YInTeSe (R3m, no. 160) was studied in PBEsol, where its heat of formation equals -1.1 eV atom⁻¹.
CoTe (cobalt monotelluride) (P63/mmc, no. 194) was studied in RPBE, where its heat of formation equals 0.0 eV atom⁻¹. As measured, it has a formation enthalpy of -37.6 kJ/mol (NiAs type, 298 K).
Within PBE+rVV10L, the Ta-Mo-Co compound TaMoCo4 (F-43m, no. 216) (remark: doubtful: it includes the strain energy of another functional's geometry) is found to have a heat of formation of -0.1 eV atom⁻¹.
Ag6GeWS8 (Pm, no. 6) was studied in PBEsol, where its heat of formation equals -0.2 eV atom⁻¹.